Calculated properties

formula & space group & functional & computed energy gap [eV] \\
\hline
hexagonal Gd$_6$NiTe$_2$ & P$\bar{6}$2m, No. 189 & HSE06 & 0.0 \\
monoclinic CdCuGaS$_3$ & Cm, No. 8 & HSE06 & 1.5 \\
tetragonal ordered InAs$_{0.5}$P$_{0.5}$ & P$\bar{4}$m2, No. 115 & DD-r²SCANH with spin-orbit coupling & 0.8 \\
rhombohedral B$_2$BaO$_6$Zr & R$\bar{3}$c, No. 167 & DD-r²SCANH with spin-orbit coupling & 7.7 \\